rev-vdW-DF2 gives CH3 on Co/Si-terminated CoSi(100) at an EtCp precoverage of 1.9 per nm² (periodic surface cell of 1.56 square nanometres) a net Bader charge of the adsorbate of -0.65 e, a ΔΦ (after minus before adsorption) of -0.04 eV and a highest-frequency harmonic mode of the adsorbate of 3043 1/cm.
r²SCAN on HSE06 geometries predicts that magnesium on the zirconium site neighboring niobium on the zirconium site in monoclinic ZrO2 (charge -2, spin 1/2, about C1 symmetry, nucleus: Nb with 7 O at 1.99 to 2.28 Å, part of the defect and with the most spin) has a net spin within the atom's Voronoi cell of 0.718 electrons.
transition-state theory on PBEsol gives a single Sb adatom at a B step (with a triangular microfacet) of Hf(0001) (remark: the same calculation in r2SCAN+rVV10 missed its lab check on barriers) a jump rate per path parallel to the step at its foot, 25 °C of 350000 s⁻¹, a jump rate per path parallel to the step at its foot, 100 °C of 8.1e+06 s⁻¹, a jump rate per path parallel to the step at its foot, 250 °C of 2.9e+08 s⁻¹ and a jump rate per path parallel to the step at its foot, 400 °C of 2.1e+09 s⁻¹.
PBE0-D3(BJ)/SMD//B3LYP-D4 predicts that the aqueous cleavage of the Si-Si bond of SiF2-Si on an edge of a ten-atom cage cut from silicon and capped with H, as on a (100) face (a cluster model of silicon) by acid hydrolysis with H3O⁺ (associative pathway, 3 additional explicit waters, etchant concentration 1 mol/L) (remark: this method missed its lab check; rough, as its top isn't a saddle; probably too high, as the hydronium must stay beside the bond) has an overall free-energy barrier ΔG‡ (25 °C, largest climb from the reactants or any earlier minimum) of 136.7 kJ mol⁻¹ and a log10 of the Eyring rate constant per bond (s⁻¹) at 25 °C and 1 M etchant of -11.1.